First-principles data

r2SCAN+rVV10 gives cubic LaSb(100) on a fcc Cu(100) substrate an interfacial work of separation of 1.76 J/m^2, a minimum interfacial distance of 2.58 Å and a contact potential difference Φ(film) − Φ(substrate) of -0.802 eV.